First-principles data

reaction Ru(acac)3* → Ru(CH3C(O)CC(CH3)O)(acac)2* + H* on Al-terminated RuAl(100) precovered with 1.2 acac per nm², 1.61 nm² cell, acac: acetylacetonate; RPBE//rev-vdW-DF2 (remark: the barrier may be too high, as the path starts above the reactants' lowest state); activation barrier from the adsorbed reactant 2.86 eV; energy of the transition state less that on the clean surface, both relative to the gas 0.18 eV